- RuIrCo3 [Imm2], (010) surface, 7.1 Å film: BEEF-vdW magnetic moment 0.8 μB per atom
- tetragonal Ca2Zn3 [#127], (100) face, 7.0 Å thick: r2SCAN meta-GGA work function 2.6 eV
- FrNa2P [Pmmn]: DFT (PBEsol) (remark: doubtful: the gap is so narrow that the bands may be crossed or inverted) computed band gap 0.0 eV
- monoclinic Pt2Pd2Ni5 [#12], (100) face, 10.4 Å thick: MACE-MPA-0 (machine-learned potential) surface energy 2.0 J/m²
- rhombohedral Be17Hf2 [#166], neutral Be-site vacancy (10-fold site), 38-atom supercell: HSE12s+SOC density of states within about 0.4 eV of the Fermi level 0.155 states/eV per atom
- monoclinic Ag4ZnIn2 [#12], (100) face, 11.6 Å thick: BEEF-vdW (remark: doubtful) density of states within about 0.2 eV of the Fermi level 0.425 states/eV per atom
- tetragonal Hf4VGa3 [#140], (101) face, 11.6 Å thick: HSE06 hybrid DFT density of states within about 0.2 eV of the Fermi level 0.667 states/eV per atom
- tetragonal CoPt2 [#141], (110) face, 5.4 Å thick: DFT (PBEsol) magnetic moment 0.9 μB per atom